Within DFT-r2SCAN, the (132) surface of thortveitite-type In2Ge2O7 (C2/m) is found to have a surface energy of 1.18 J/m². Within DFT-r2SCAN, cubic IrBe (110) (No. 221) (remark: on (110), next to Be and Ir) is found to have a DFT-r2SCAN reaction barrier for N2 dissociation starting from the free molecule and clean surface of 0.83 eV and an E_ads(dissociated N2, adjacent fragments, r2SCAN) of -0.78 eV. Within r2SCAN+U, Ba2V3O9 (Cc) is found to have a Gibbs free energy of OH adsorption of -0.01 eV, an overpotential for the oxygen evolution reaction (OER) of 1.40 V and a reaction free energy of the OH* → O* step of 0.65 eV. Within DFT-HSE06, Na6Ca3U2O12 (C2) is found to have a calculated energy band gap of 3.77 eV. tetragonal RbYS4 (No. 125) was studied in DFT-HSE06, where its calculated energy band gap equals 2.01 eV. Within DFT-r2SCAN, trigonal Ba3O2Br (01-12) (No. 164) is found to have an E_ad (intact N2, r2SCAN) of -0.87 eV. LiNbO3-type zinc metatitanate (No. 161) was studied in DFT-r2SCAN, where its V/N equals 10.2 Å³/atom. Within DFT-HSE06, triclinic Ag16Cu8RhO4(PO4)7 (No. 1) is found to have a calculated energy band gap of 1.31 eV. Within DFT-r2SCAN, monoclinic Sc2SnTe4 (No. 12) is found to have a crystal density of 5.26 g/cm^3, a formation energy with respect to competing phases of 35 meV per atom and a cohesive energy E_c of 3.98 eV/atom. rhombohedral La4Ti3O12 (0001) (No. 148) was studied in band alignment (HSE06, as a correction to r2SCAN+rVV10), where its height of the HSE06 conduction band edge above the water reduction level at pH 7 equals 2.44 eV, its VBM offset below the O₂/H₂O redox level at pH 7 (HSE06) equals 0.90 eV and its limiting overpotential available for splitting neutral water on the most stable crystal face at the HSE06 level equals 0.90 eV. rhombohedral Mg8Au6Zn (No. 148) was studied in DFT-r2SCAN, where its total magnetic moment per atom equals 0.00 μB per atom. Within the study of doping limits (r2SCAN, against HSE06's band edges), rhombohedral Ag2TiTeO6 (No. 146) is found to have an n-type doping limit below the CBM of 0.39 eV and a p-type Fermi-level pinning energy above the valence-band maximum of 1.06 eV. Within r2SCAN+rVV10, triclinic MnCd15Sn16As24P8 (No. 1) is found to have a K_0 of 60 GPa. orthorhombic Ca2PN3 (No. 64) was studied in DFT-r2SCAN (remark: no self-trapped carrier was found), where its STH binding energy equals 0.00 eV. A chlorine interstitial defect (Cl_i) in rhombohedral CaMgTi2O6 (No. 146) was studied in r2SCAN, against HSE06's band edges, where its depth of the donor charge transition level from the CBM equals 2.69 eV, its depth ΔE of the deepest defect level from the closer of E_c and E_v equals 2.58 eV and its defect acceptor level above the valence band edge equals 2.58 eV. The (114) surface of Sr3Zn4Ge4 (Immm) was studied in DFT-r2SCAN, where its surface energy equals 0.79 J/m². Within DFT-r2SCAN, orthorhombic Sc3Cu4Ge4 (121) (No. 71) (remark: on (121), next to Cu and Sc) is found to have an E_ads(dissociated CH4, adjacent fragments, r2SCAN) of 0.09 eV. Within the study of a defect in DD-RSH-CAM (with r2SCAN's lattice and size correction), Ta on W's site in WMoO6 (Amm2) is found to have an E_C − E_D (DD-RSH-CAM) of 1.87 eV, a defect acceptor ionization energy E_A − E_V from DD-RSH-CAM of 2.02 eV and a DD-RSH-CAM energy separation between the deepest defect level and the nearer of the VBM and CBM of 1.87 eV. Within r2SCAN+rVV10, ScWOs (Cmcm) is found to have a K_0 of 227 GPa. tetragonal La4Ge2Bi (No. 122) was studied in r2SCAN+rVV10, where its shear modulus equals 28 GPa and its E equals 70 GPa. P on Si's site in tetragonal SiS2 (I-42d) was studied in r2SCAN, against HSE06's band edges, where its depth of the donor charge transition level from the CBM equals 1.55 eV, its defect acceptor level above the valence band edge equals 2.65 eV and its depth ΔE of the deepest defect level from the closer of E_c and E_v equals 1.55 eV. Within DFT-r2SCAN, orthorhombic MnIrO4 (No. 65) is found to have a V/N of 10.1 Å³/atom. rhombohedral InGeTe3 (0001) (No. 148) was studied in DFT-r2SCAN, where its surface energy equals 0.04 J/m². Within r2SCAN+rVV10, rhombohedral Ca3In2Br8 (No. 166) is found to have a V/N of 36.0 Å³/atom.